{"compound": "ScCuSnS₃", "space_group": "P2₁/m", "method": "HSE", "formation energy per atom [eV per atom]": -1.11}